Calculated properties

Calculations on SrOs$_2$O$_6$ [P$\bar{3}$1m] with AM05 yield an atomic volume of 14 Å³ per atom.
With BEEF-vdW, we obtain for scheelite LuNbO4 [I41/a] an atomic volume of 12 Å³ per atom.
Calculations on Y$_2$Pd$_4$AlGa$_3$ [Amm2] with HSE06 hybrid DFT yield an atomic volume of 18 Å³ per atom.
Calculations on Ba$_3$Se [R$\bar{3}$m] with GGA-PBEsol yield an atomic volume of 50 Å³ per atom.
Calculations on TaF4 [I4/mmm] (-1% biaxial strain in the (001) plane) with HSE06+D3(BJ) yield an atomic volume of 13 Å³ per atom.
With SevenNet-l3i5 (machine-learned potential), we obtain for Cd$_3$Sc$_3$As$_3$SeS$_2$ [Cm] an atomic volume of 28 Å³ per atom.
Calculations on MgYCuP$_2$ [Cm] with r2SCAN meta-GGA yield an atomic volume of 19 Å³ per atom.
With rev-vdW-DF2, we obtain for OsB [I4$_1$md] an atomic volume of 10 Å³ per atom.
With GFN1-xTB (tight binding), we obtain for Ga$_3$AlPAs$_3$ [Pmm2] an atomic volume of 23 Å³ per atom.
With MACE-MPA-0 (machine-learned potential), we obtain for Mg2LaNbO6 [I4/m] an atomic volume of 14 Å³ per atom.
Calculations on InGaAs$_2$ [R$\bar{3}$m] with GGA-PBEsol yield an atomic volume of 26 Å³ per atom.
Calculations on RbTlPdF$_3$Br [Pm] with HSE06 hybrid DFT yield an atomic volume of 24 Å³ per atom.
Calculations on YScInN$_3$ [P3m1] (-0.75% isotropic strain within the (10$\bar{1}$0) plane) with GGA-PBEsol yield an atomic volume of 13 Å³ per atom.
With MACE-MPA-0+D3(BJ) (machine-learned potential), we obtain for Ca$_2$AsPS$_6$ [R3] (-0.5% isotropic strain within the (0001) plane) an atomic volume of 23 Å³ per atom.
With PET-OMat-S (machine-learned potential), we obtain for Zr$_2$Co$_2$BiSb [P$\bar{4}$m2] (superlattice, 2/2 stacking) an atomic volume of 20 Å³ per atom.
With HSE06 hybrid DFT, we obtain for MoC [Cmcm] (under 12 GPa pressure) an atomic volume of 10 Å³ per atom.
Calculations on rock-salt HfC with r2SCAN+SOC yield an atomic volume of 12 Å³ per atom.
Calculations on CoSi [Pnma] (+1.2% isotropic strain within the (001) plane) with optB88-vdW yield an atomic volume of 12 Å³ per atom.
With HSE06 hybrid DFT, we obtain for LiHfRhGe [F-43m] an atomic volume of 15 Å³ per atom.
Calculations on MgLuNO [P4/mmm] with HSE06 hybrid DFT yield an atomic volume of 12 Å³ per atom.
Calculations on B3 AlP (uniaxial strain ∥ [110]: -1%) with PET-OMAD-S (machine-learned potential) yield an atomic volume of 20 Å³ per atom.
Calculations on AlVGe [P4/nmm] with GGA-PBEsol yield an atomic volume of 15 Å³ per atom.
With r2SCAN meta-GGA, we obtain for SrLaZn$_2$Si$_2$ [P$\bar{3}$m1] an atomic volume of 23 Å³ per atom.
Calculations on SrCa$_2$O$_3$ [P$\bar{3}$m1] (under 6 GPa pressure) with GGA-PBEsol yield an atomic volume of 14 Å³ per atom.